With r²SCAN, we obtain for tetragonal PdSb2O6 (P42/mnm, #136) (calculated at 300 K) a lattice thermal conductivity κL of 26 W/(m·K), a κL (isotopically pure) of 27 W/(m·K), a polycrystalline lattice thermal conductivity (100 nm grain size) of 14 W/(m·K), a phonon thermal diffusivity Dph of 10 mm²/s, a constant-volume heat capacity of 2.61 MJ/(m³ K) and a heat-capacity-weighted phonon–phonon linewidth in per cent of frequency of 0.79.
With r²SCAN, we obtain for hexagonal Ba3Sc2TeO9 (P63mc, #186) a heat of formation of -2.98 eV per atom.
With r²SCAN, we obtain for trigonal MgRu2O6 (P-31m, #162) (calculated at 600 K) a cutoff frequency for 50% of the phonon heat transport in 100 nm grains of 91 cm^-1 and a cutoff frequency for 90% of the phonon heat transport in 100 nm grains of 291 cm^-1.
With HSE, we obtain for rhombohedral Sc3CrO6 (R-3, #148) a high-frequency dielectric constant ε∞ of 4.13, an optical refractive index of 2.03, a birefringence of 0.021, a normal-incidence reflectance below the band gap of 0.116 and an optical polarizability of 13.8 Å³ per formula unit.
Calculations on orthorhombic magnesium hydroxyfluoride (Pnma, #62) with r²SCAN yield an RMS atomic displacement (H, a axis, 298 K) of 0.185 Å, a H rms displacement from equilibrium along b, ⟨u_b²⟩^(1/2), at 298 K of 0.180 Å, a r.m.s. amplitude of thermal vibration of H along the c-axis at T = 298 K of 0.106 Å, an RMS atomic displacement (F, a axis, 298 K) of 0.091 Å, a F rms displacement from equilibrium along b, ⟨u_b²⟩^(1/2), at 298 K of 0.089 Å and a r.m.s. amplitude of thermal vibration of F along the c-axis at T = 298 K of 0.098 Å.
Calculations on orthorhombic Ca3BiP (Pnma, #62) with r2SCAN + spin-orbit coupling (remark: The undoped crystal's own electrons and holes change the coefficient by 10 μV/K or more up to 10¹⁸ per cm³ at 900 K, and the second set's often at heavier doping and lower temperature too. Those values hang on the gap, and on giving electrons and holes the same relaxation time. r2SCAN usually makes a gap too narrow. HSE06 gives these bands a gap of 1.12 eV) yield a σa/τ (undoped, 600 K) of 7.3e-05 ×10¹⁸ per Ω m s, a σa/τ (undoped, 900 K) of 0.0055 ×10¹⁸ per Ω m s, a b-axis electrical conductivity per relaxation time σ/τ of the undoped material at 600 K of 5.7e-05 ×10¹⁸ per Ω m s, a b-axis electrical conductivity per relaxation time σ/τ of the undoped material at 900 K of 0.0040 ×10¹⁸ per Ω m s, an undoped electrical conductivity over relaxation time along the c axis at 600 K of 5.3e-05 ×10¹⁸ per Ω m s and an undoped electrical conductivity over relaxation time along the c axis at 900 K of 0.0042 ×10¹⁸ per Ω m s.
Calculations on orthorhombic ordered Zr0.25Ti0.75N (Cmmm, #65) with r²SCAN yield an electron-phonon coupling strength of 0.82, a partial λ of the lowest three phonon branches relative to λ_tot of 31 %, a superconducting transition temperature of 13 K, a Tc (anisotropic) of 13 K, a McMillan superconducting critical temperature of 14 K and an Allen–Dynes Tc of 15 K.
Calculations on monoclinic Ag2HgGeTe2Se2 (C2, #5) with r2SCAN+rVV10 yield a mean on-site force constant Φii of Ag of 54 N/m, a mean on-site force constant Φii of Hg of 56 N/m, a mean on-site force constant Φii of Ge of 170 N/m, a mean on-site force constant Φii of Te of 109 N/m and a mean on-site force constant Φii of Se of 114 N/m.